Computed values

DFT-PBEsol predicts that the (010) surface of PbSi2Ge3 [Imm2] (18.4 Å film) has a γ_surf of 1.05 J/m^2.
non-SCC DFTB+LJ (tight binding) gives the (10-11) surface of C4Si [R-3m] (4.8 Å film) a γ_surf of 1.68 J/m^2.
revPBE predicts that the (11-20) surface of wurtzite CdS [P63mc] (6.3 Å film) (remark: doubtful: it includes the strain energy of another functional's geometry) has a γ_surf of 0.34 J/m^2.
DFT-PBEsol gives B2 ScRu (110) [Pm-3m] (9.1 Å film) (remark: doubtful: it includes the strain energy of another functional's geometry) a γ_surf of 2.20 J/m^2.
In experiments on Ag (phase not stated), the mean surface energy is 1.12 J/m² (at melting point). WC predicts that 4H-silver (0001) (16.9 Å film) (remark: doubtful: it includes the strain energy of another functional's geometry) has a γ_surf of 0.97 J/m^2.
r²SCAN+D3(BJ) gives Li2VAlO4 (100) [Pmmn] (8.1 Å film) (remark: doubtful: it includes the strain energy of another functional's geometry) a γ_surf of 0.97 J/m^2.
PET-MAD-S 1.6 (machine-learned potential) gives TaNO (001) [C2/m] (6.4 Å film) a γ_surf of 1.19 J/m^2.
DFT-r2SCAN gives RuPdGe2 (100) [P21] (14.5 Å film) (remark: doubtful: it includes the strain energy of another functional's geometry) a γ_surf of 0.93 J/m^2.
PET-OMat-S (machine-learned potential) gives the (11-20) surface of GaAlN2 [P3m1] (6.3 Å film) a γ_surf of 1.93 J/m^2.
PET-MAD-S 1.6 (machine-learned potential) predicts that ordered Cd0.5Hg0.5Te (11-20) [P3m1] (6.9 Å film) has a γ_surf of 0.23 J/m^2.
In the lab, Fe (phase not stated) shows a mean surface energy of 2 J/m² (solid, at elevated temperature). DFT-PBEsol gives ε-iron (11-20) (3.6 Å film) (remark: doubtful) a γ_surf of 3.91 J/m^2.
DFT-PBEsol predicts that wurtzite aluminum antimonide (11-20) (10.9 Å film) has a γ_surf of 0.57 J/m^2.
DFT (LDA) gives the (110) facet of TaTe4 (tantalum tetratelluride) [P4/mcc] (18.4 Å film) (remark: doubtful: it includes the strain energy of another functional's geometry) a γ_surf of 0.43 J/m^2.
DFT-PBE gives CrPAs (100) [C2/m] (7.3 Å film) (remark: doubtful: it includes the strain energy of another functional's geometry) a γ_surf of 1.25 J/m^2.
DFT-r2SCAN gives NbNi3 (100) [Pmmn] (6.4 Å film) (remark: doubtful: it includes the strain energy of another functional's geometry) a γ_surf of 2.33 J/m^2.
PW91 predicts that the (100) surface of Ni2GeSi [P21] (14.0 Å film) (remark: doubtful: it includes the strain energy of another functional's geometry) has a γ_surf of 0.62 J/m^2.
PW91 predicts that t-hafnia (100) (19.5 Å film) (remark: doubtful: it includes the strain energy of another functional's geometry) has a γ_surf of 1.17 J/m^2.
PBE+D4 gives rock-salt lutetium monoselenide (110) (11.9 Å film) (remark: doubtful: it includes the strain energy of another functional's geometry) a γ_surf of 1.04 J/m^2.
In experiments on TiO2 (rutile, P42/mnm), the mean surface energy is 2.2 J/m² (anhydrous surface). DFT-PBE gives the (010) facet of TiO2 (titanium dioxide) [Pnma] (7.5 Å film) a γ_surf of 0.35 J/m^2.
DFT-PBE predicts that Ru3Rh4 (100) [C2/m] (4.5 Å film) has a γ_surf of 2.56 J/m^2.
DFT-r2SCAN gives the (100) surface of W2Mo [C2/m] (19.1 Å film) (remark: doubtful: it includes the strain energy of another functional's geometry) a γ_surf of 3.95 J/m^2.
MACE-MPA-0 (machine-learned potential) gives the (001) surface of PdNi [C2/m] (8.6 Å film) a γ_surf of 1.74 J/m^2.
PET-OMat-S (machine-learned potential) gives the (100) surface of CoNiSi2 [Pmn21] (9.4 Å film) a γ_surf of 1.91 J/m^2.
SevenNet-0 (machine-learned potential) predicts that TiNbRu2 (110) [Fm-3m] (6.6 Å film) has a γ_surf of 1.52 J/m^2.